## reaction of [Mn(H2O)6]³⁺ with C2H4NO2⁻ in water to give [Mn(C2H5NO2)(OH)(H2O)4]²⁺ and H2O, ligand, in any protonation state: glycinate
r2SCAN-D4/SMD//B3LYP-D4 with 12 explicit outer waters results
remark: the same calculation in ωB97M-V/SMD missed its lab check; the method's mean absolute error on like measurements is 2.9 log units
log stability constant (log₁₀ K) at 25 °C: 12.8